| Compound | Symmetry | System | Method | Volume [Å³/atom] |
|---|---|---|---|---|
| NbMoN2 | P-6 | -1% uniaxial strain along [11-20] | PET-OMat-S (machine-learned potential) | 11 |